Simulation summary

| Crystal | Symmetry | Method | Remark | Energy relative to the composition-weighted average of Ba₂ZrPdO₆ and Sr₂ZrPdO₆ in their Fm-3m forms [meV/atom] |
|---|---|---|---|---|
| cubic PdZrSrBaO₆ | F-43m | LC-ωPBE | doubtful: the cell and its end members may not have kept one structure | 4.678 |